Computed values

Calculations on Th6Zn3Ga2Al2Si7 in P3m1 with r2SCAN yield an atomic volume of 21 Å^3/atom.